Calculated properties

- Ti₂GaGeC(011) slab (Pnma): DFT-r2SCAN electron work function 4.04 eV
- Ta₂NbW₅Os intermetallic (C2/m), (501̄)-oriented surface: DFT-r2SCAN electron work function 4.74 eV
- scandium tantalum germanide (ScTaGe) (I4/mmm), (001)-oriented surface: DFT-r2SCAN electron work function 2.89 eV
- Pd₂GaSn₃ intermetallic (Pcca), (111)-oriented surface: DFT-r2SCAN electron work function 4.39 eV
- Fe3Al2Si4 (Cmcm), (010) surface, no spin: DFT-r2SCAN electron work function 3.90 eV
- tantalum nickel boride (TaNiB₂) (Pnma), (210)-oriented surface, no spin: DFT-r2SCAN electron work function 4.69 eV
- cobalt platinum phosphide (CoPtP) (Pmn2₁), (110)-oriented surface, no spin: DFT-r2SCAN electron work function 4.99 eV
- PtGa intermetallic (P2₁3), (201)-oriented surface: DFT-r2SCAN electron work function 4.85 eV
- Hf2Ga2N (P63/mmc), (10-10) surface: DFT-r2SCAN electron work function 3.95 eV
- hafnium tungsten carbide (HfW₄C₅) (P6₃/mmc), (101̄2)-oriented surface: DFT-r2SCAN electron work function 4.88 eV
- In₅Ge₄Se₁₄(001) slab (C2/m): r²SCAN+rVV10 electron work function 6.14 eV
- Pt3Ti2Ta2O12 (Pn-3), (100) surface: DFT-r2SCAN electron work function 6.07 eV
- HfTi3S6 (R-3), (11-20) surface: r²SCAN+rVV10 electron work function 4.88 eV
- Ta₂FeOsAl₂ intermetallic (C2/m), (311̄)-oriented surface: DFT-r2SCAN electron work function 4.52 eV
- praseodymium iron germanide (PrFeGe₂) (P1̄), (001)-oriented surface: DFT-r2SCAN electron work function 4.43 eV
- Ho₃Pt intermetallic (Pnma), (110)-oriented surface: DFT-r2SCAN electron work function 3.41 eV
- Sc₆Se₅S(131) slab (C2/m): DFT-r2SCAN electron work function 2.93 eV
- Sc₄Cu₃Ag intermetallic (Im3̄m), (211)-oriented surface: DFT-r2SCAN electron work function 3.37 eV
- Ti2MoAu2 (I4/mmm), (001) surface: DFT-r2SCAN electron work function 4.51 eV
- LaAcCu₄ intermetallic (C2/m), (001)-oriented surface: DFT-r2SCAN electron work function 2.95 eV
- ThZrBi intermetallic (I4/mmm), (001)-oriented surface: r²SCAN+rVV10 electron work function 2.67 eV
- TaFeIr₂Al₂ intermetallic (P3̄m1), (0001)-oriented surface: DFT-r2SCAN electron work function 3.85 eV
- AuAl (Pnma), (101) surface: DFT (LDA) electron work function 5.01 eV
- barium nickel phosphide (BaNi₂P₄) (P6₂22), (101̄4)-oriented surface, no spin: DFT-r2SCAN electron work function 3.80 eV